DFT results

Sr2LaTaO6 (R-3, #148); HSE06 (remark: doubtful: it includes the strain energy of another functional's geometry); formation energy: -3.22 eV/atom
La4PAsSb2 (P2/m, #10); PET-OMAD-S (machine-learned potential); volume: 30.9 Å³/atom
MoZn3 (P4/mmm, #123), constrained to the TaZn3 lattice; r2SCAN (remark: doubtful); Drude plasma energy (mean over directions): 4.983 eV; Drude plasma energy (along c): 4.861 eV
LiPd2Cu9 (P-3m1, #164); mBEEF; density of states within about 0.4 eV of the Fermi level: 0.301 states/eV per atom; energy of mixing from PdCu3 and LiCu3 in the Pm-3m structure: -12.93 meV/atom
Ti2CuB2 (Cmmm, #65); HISS+SOC; volume: 10.6 Å³/atom
Hf2SSe3 (Pm); rVV10; lowest optical phonon at the zone centre (negative if imaginary): 53.14 cm⁻¹
rock-salt BaO (Fm-3m), -1% biaxial strain in the (001) plane; r2SCAN; energy relative to the unstrained cell: 2.286 meV/atom; mean in-plane stress, positive in tension: -1.557 GPa
eta-AuSn4 (Ccce, #68), under biaxial strain of -0.8% in the (010) plane; r2SCAN; lowest optical phonon at the zone centre (negative if imaginary): 34.20 cm⁻¹
ordered In0.75Ga0.25P (Pmm2, #25); r2SCAN (remark: without LO-TO splitting); highest zone-center phonon: 353 cm-1
Sr2ZnO3 (Immm, #71); MACE-MPA-0 (machine-learned potential); volume: 15.3 Å³/atom
B20 PdAl, +0.75% shear deformation between [110] and [001]; r2SCAN; computed band gap: 0.00 eV
MnFe2Pb3 (Cmmm, #65); PET-OMat-S (machine-learned potential); formation energy: 0.32 eV/atom
InCu4Sn (F-43m, #216); HSE06; lowest optical phonon at the zone centre (negative if imaginary): 61.07 cm⁻¹
Al5P2As2Sb (R3m, #160); PBEsol; lowest optical phonon at the zone centre (negative if imaginary): 43.61 cm⁻¹
SiSn (P3m1); PET-OMat-S (machine-learned potential); formation energy: 0.15 eV/atom
SrAg2S2 (P-3m1, #164); PBEsol; elastic constant C13: 44.87 GPa; elastic constant C33: 102.5 GPa; elastic constant C44: 23.22 GPa; Poisson's ratio (Hill average): 0.320; longitudinal speed of sound in a polycrystal: 4.216 km/s; transverse speed of sound in a polycrystal: 2.167 km/s
Ti7TaC4 (R3m, #160); TM; volume: 13.3 Å³/atom
wurtzite AlN, under biaxial strain of -1.2% in the (10-10) plane; TPSSh; computed band gap: 5.16 eV [lab value: unstrained AlN (P63mc): band gap 6.1 eV (direct)]
Cd2HgZn3Te6 (P3m1, #156); vdW-DF-C09; hole mass (harmonic mean over directions): 0.164 m_e
TiPt2S2Se4 (P3m1), -0.5% biaxial strain in the (0001) plane; LDA; volume: 19.1 Å³/atom
Mg2Zn3S2Te3 (R3m, #160); r2SCAN; formation energy: -0.88 eV/atom
RuWCN (Amm2); PBEsol+DMFT; largest lasting moment of a d shell in the paramagnet: 0.143 μB; largest instantaneous moment of a d shell: 1.615 μB; mass enhancement of the quasiparticles: 1.137
MgCdZn3S5 (R3m, #160), under biaxial strain of -2% in the (0001) plane; PBEsol; energy relative to the unstrained cell: 6.764 meV/atom; mean in-plane stress, positive in tension: -2.645 GPa
Ta6C5 (C2/m, #12), under biaxial strain of -1% in the (001) plane; BEEF-vdW; volume: 11.9 Å³/atom
WC-type NbN; PBEsol+DMFT; largest lasting moment of a d shell in the paramagnet: 0.031 μB; largest instantaneous moment of a d shell: 1.567 μB
Pb3ZnS3Te (Pm, #6); LDA (remark: without LO-TO splitting); highest zone-center phonon: 278 cm-1
In2Ga2Te5S (Cm); r2SCAN+D3(BJ); computed band gap: 0.61 eV
ordered In0.25Al0.75As (P3m1, #156); rev-vdW-DF2 (remark: without LO-TO splitting); highest zone-center phonon: 365 cm-1
NaPt2Te3 (R-3m, #166); r2SCAN; formation energy: -0.59 eV/atom
Ba4BiAsO8 (Cmmm), +0.75% uniaxial strain along [100]; HISS+SOC; computed smallest direct gap: 3.515 eV; energy relative to the unstrained cell: 0.405 meV/atom; uniaxial stress, positive in tension: 1.038 GPa
Ag2HgGaF6 (C2/m, #12); LDA; volume: 12.5 Å³/atom
W2VMo (Fm-3m); AM05; density of states within about 0.2 eV of the Fermi level: 0.460 states/eV per atom; mean Fermi velocity: 6.890 10⁵ m/s